Simulation summary

Formula; System; Method; Remark; (−1/+1) level's depth below the conduction band minimum [eV]
Cl_O in low-density a-InGaZnO4 (5.24 g/cm³); averaged across sites; DD-PBE0; "a learned potential made the glass; not checked against measurements; some of its traps are shallow in r2SCAN, and may ionise in a larger cell"; -0.04